DFT results

compound; space group; case; theory; remark; result
HgBa2AsSb; P21/m, #11; -; PET-OMat-S (machine-learned potential); -; volume 37.9 Å³ per atom
Sn2GaCuO6; R3, #146; -; r²SCAN; -; energy of formation -1.58 eV per atom
Ga2Zn2Au2Ca; R-3m, #166; Ag(Au), 25% Ag doping; r²SCAN; -; density of states within about 0.4 eV of the Fermi level 0.354 states/eV per atom
Ti2MgO4; R3m, #160; N(O) (site 4 of 4), 1 out of 16; r²SCAN; -; "lattice constant a 5.877 Å; lattice constant c 15.05 Å; mean distance from the doped site to its 4 nearest neighbours 1.999 Å; change in volume per atom 0.080 %"
chalcopyrite ZnGeAs2; I-42d; P substituting for Zn, 1 in 16; PET-OMat-S (machine-learned potential); -; substitution energy 2.27 eV
Ca2Ni3As4; P4mm; Pb substituting for As (5-fold site), 1 in 16; r²SCAN; doubtful; substitution energy 1.43 eV
Se2S; P1, #1; Se(S)^0 (site 1 of 2), 36-atom supercell; DD-r2SCANH; -; "calculated widest gap near the Fermi level 2.340 eV; calculated gap between filled and empty levels 2.340 eV"
L12 Ni3Cr; Pm-3m, #221; -; OFR2; -; calculated band gap 0.00 eV
BiCa4Te2Br; I4/mmm, #139; (100) surface plane, 9.4 Å slab; r²SCAN; -; electron affinity 2.50 eV
HfCo2B2; I4/mmm; -; HSE06; -; density of states within about 0.4 eV of the Fermi level 0.242 states/eV per atom
Al3Ga3PAs5; Pm, #6; V(Ga)^0 (next to 3 As and 1 P), 24-atom supercell; r²SCAN; -; "net spin moment of the cell 1.043 μB; largest spin moment on one atom 0.292 μB"
AlCu2Hf; P63/mmc, #194; (10-10) surface plane, 10.8 Å slab; rev-vdW-DF2; -; work function 4.09 eV
Zn5Hg2Se2Te5; P1, #1; V(Zn)^0 (site 5 of 5), 28-atom supercell; r²SCAN; -; "calculated widest gap near the Fermi level 1.015 eV; calculated gap between filled and empty levels 0.000 eV"
InAg2BS4; I-4, #82; (100) surface plane, 8.3 Å slab; SevenNet-l3i5 (machine-learned potential); -; surface energy 0.47 J/m²
CaSrSSe; R3m, #160; V(Sr)^0, 28-atom supercell; LDA; doubtful: the moment doesn't fit the electron count, so bands are partly filled on this k-mesh; "net spin moment of the cell 1.326 μB; largest spin moment on one atom 0.141 μB"
Si4CSn3; Pmm2; -; optB88-vdW; -; density of states within about 0.4 eV of the Fermi level 0.175 states/eV per atom